We ran r2SCAN+D3(BJ)-ATM on CdO₄Sc₂ (#160) and found that its harmonic average of the effective mass of holes over crystal directions is 1.650 m₀.
We ran optB88-vdW on Nb₃Ru (#71) and found that its formation enthalpy is -0.19 eV per atom.